crystal; system; method; remark; result
amorphous HfO2 with 6.7 OH per nm²; "reaction O-H* + HfCp(NMe2)3 → O-Hf(C5H5)(NMe2)2* + HNMe2 (HfCp(NMe2)3 = (cyclopentadienyl)tris(dimethylamido)hafnium) at a full inhibitor layer of CF3COOH (bound by CF3COOH + OH* → C2O2F3* + H2O; 4.2 per nm²), 1.19 nm² cell"; rev-vdW-DF2//r²SCAN+rVV10; "not checked against measurements; an unconfirmed saddle; one patch of a glass that a learned potential made"; "transition-state energy relative to the separated reactants 0.98 eV; ETS − EIS, with the adsorbed state as initial state (IS) 1.53 eV; ΔETS = ETS(with inhibitor) − ETS(without inhibitor), best site on each surface 2.38 eV"
α-cristobalite SiO2(101) with 4.9 single silanols per nm²; "reaction Mg-O-H* + Hf(NMe2)4 → Mg-O-Hf(NMe2)3* + HNMe2 (next cycle's ligand exchange; following O-H* + MgCp2 → O-Mg(C5H5)* + CpH and then O-Mg(C5H5)* + H2O → O-Mg(OH)* + CpH; the grafted Mg is bonded to two O and one OH of the surface), 1.63 nm² cell"; rev-vdW-DF2//r²SCAN+rVV10; "r2SCAN+rVV10 missed its lab check on barriers; a barrierless path may exist; a lower path may exist; the reference surface relaxed to a lower form"; "transition-state energy relative to the separated reactants -0.98 eV; reverse activation energy from the adsorbed products 1.11 eV; overall energy barrier including desorption (largest rise from any state to a later one) 1.13 eV"
bare Ru(0001); "reaction Hf(NMe2)4 → C8H23HfN4* + H* (by C-H scission; Hf(NMe2)4 = tetrakis(dimethylamido)hafnium) at a full inhibitor layer of methoxytrimethylsilane (bound by SiMe3(OMe) → SiC4H11O* + ½ H2; 2.5 per nm²), 1.57 nm² cell"; rev-vdW-DF2//r²SCAN+rVV10; not checked against measurements; "transition-state energy relative to the separated reactants 0.47 eV; ETS − EIS, with the adsorbed state as initial state (IS) 1.07 eV; ΔETS = ETS(with inhibitor) − ETS(without inhibitor), best site on each surface 3.31 eV; E(adsorbed products) − E(separated reactants) -0.02 eV"
amorphous Al2O3 with 7.2 OH per nm²; reaction HBpin → B(pin)* + H* (HBpin = pinacolborane), 1.11 nm² cell; rev-vdW-DF2//r²SCAN+rVV10; "r2SCAN+rVV10 missed its lab check on barriers; one patch of a glass that a learned potential made; the slab has a lower form"; transition-state energy relative to the separated reactants -0.33 eV